First-principles data

[RPBE ΔSCF on r2SCAN+rVV10 geometries] clean Ru(0001) surface, C atom (in C8H10O2Ru; bonded to 3 H and C; one of 2 alike) of the adsorbed product of the step Ru(dmbd)(CO)3 → Ru(dmbd)(CO)2* + CO* (dmbd = 2,3-dimethylbutadiene), θ = 0.99 nm⁻² (remark: not checked against measurements; the product may have lower forms; a charge-transfer final state, so the main line may lie higher): core-level C 1s binding-energy shift (relative to C bonded to 3 H and C in gaseous Ru(dmbd)(CO)3, after adding the adsorbate-free surface's work function) = -1.38 eV
[B2GP-PLYP-D3(BJ)//ωB97X-D3(BJ)] the gas-phase dissociative electron attachment e⁻ + BH2(NHtBu) → BH2⁻ + NHtBu (remark: not checked against measurements; a ground state's spin is unsure): 0 K thermochemical threshold energy = 5.64 eV